Simulation summary

thermal ALD of Ir on Ir(111) from Ir(MeCp)(cod), then NH3, then H2, doses: 10 Pa for 2 s then 100 Pa for 10 s then 100 Pa for 10 s, with 5 s purges, cod: 1,5-cyclooctadiene; a mean-field microkinetic model on optB88-vdW//rev-vdW-DF2 (worse than guessing on published processes) (remark: this model missed its lab check; the model has no sink for the precursor's carbon, so any that stays limits growth; no growth of Ir; that may be false, as this functional puts deposition too far uphill; not yet steady); net Ir growth per cycle (200 °C): 0.0050 atoms/nm²